First-principles data

DD-PBE0 on HSE06 geometries gives the Ti-Na pair (Ti_Mg–Na_Mg) in cubic magnesium oxide (MgO) (No. 225) (charge 0, spin 1/2, about Cs symmetry, nucleus: Mg with 6 O at 2.08 to 2.13 Å, 2.98 Å from the atom with the most spin, mean of 2 alike) a CQ(²⁵Mg) of -1.69 MHz and a Voronoi atomic spin population ρ of 0.002 electrons.